Simulation summary

LDA predicts that GeSiC2 in R3m (remark: doubtful: it includes the strain energy of another functional's geometry) has a ΔH_f of 0.07 eV atom⁻¹.